According to r2SCAN+rVV10, monoclinic Tl3Ca2PaS6 in C2/m has a hole mass (at 4° from the normal to the ab plane) of 0.38 m_e, a hole mass (at 4° from a) of 1.2 m_e and a hole mass (along b) of 1.4 m_e.
According to r2SCAN meta-GGA, orthorhombic NdAuAl in Pnma (remark: 4f levels left out) has a calculated band gap of 0.00 eV.
At the r2SCAN meta-GGA level, orthorhombic LaFe2Al3 in Cmcm shows a log moment slope with log volume of 1.27 and a hydrostatic bulk modulus of 78.2 GPa.
According to HSE06 hybrid DFT, monoclinic Tl3LaTm2Se6 in C2/m (remark: 4f levels left out) has a calculated least direct gap of 2.08 eV, a calculated band gap with spin-orbit coupling of 1.71 eV and a calculated least direct gap with spin-orbit coupling of 1.94 eV.
According to r2SCAN+SOC, triclinic K4Ta2S11 in P-1 has a valence spin splitting of 0.00 meV, a valence spin splitting coefficient α of 0.00 eV Å, a conduction spin splitting of 0.00 meV and a conduction spin splitting coefficient α of 0.00 eV Å.
At the r2SCAN meta-GGA level, tetragonal HfTiRh4Zn2 in P4/mmm shows an electrons per atom (filled shells, Hf 5d) of 3.0, a band centre from the Fermi level (filled shells, Hf 5d) of -3.43 eV, an electrons per atom (filled shells, Ti 3d) of 2.7, a band centre from the Fermi level (filled shells, Ti 3d) of -2.85 eV, an electrons per atom (filled shells, Rh 4d) of 8.5 and a band centre from the Fermi level (filled shells, Rh 4d) of -3.09 eV.
At the r2SCAN+U level, orthorhombic RbMn4(PO4)3 in Pnnm shows an energy of formation of -2.46 eV per atom.
At the r2SCAN+U level, AgNiPdF6 in P42nm shows a nearest neighbours (Ni–F) of 1.97 Å, a nearest neighbours (Pd–F) of 2.09 Å and a nearest neighbours (Ag–F) of 2.15 Å.
At the r2SCAN meta-GGA level, NiAs-type titanium monoselenide shows a net moment of 0.00 μB per atom.
At the r2SCAN meta-GGA level, cubic MgAg2Au in F-43m shows a nearest neighbours (Ag–Ag) of 2.83 Å and a nearest neighbours (Mg–Au) of 2.83 Å.
According to r2SCAN meta-GGA, cubic TiCrIrGa in F-43m has an energy of formation of -0.55 eV per atom.
According to r2SCAN meta-GGA, tetragonal Sc2Ni2In in P4/mbm has a mean Bader charge (Sc) of 1.51 e, a mean Bader charge (Ni) of -1.21 e and a mean Bader charge (In) of -0.61 e.